At the r2SCAN level, rhombohedral LaNi4As2 in R-3m shows a bulk modulus B of 140 GPa.